H/Si0.5Ge0.5(100)-(2×1) (two H per dimer, one on each atom), inhibitor layer of (dimethylamino)trimethylsilane (bound by SiMe3(NMe2) + H* → SiC3H9* + C2H7N), surface cell area 1.22 nm², 0.8 molecules nm⁻²
functional: r2SCAN+rVV10
remark: this layer may not form
average Si-Ge bond length to the surface: 2.41 Å
mean Bader charge of the largest adsorbed fragment of a molecule: 0.32 e
shift in the slab cell's dipole moment on inhibitor coverage, relative to the uninhibited surface (positive end towards vacuum counted as positive): 0.24 e Å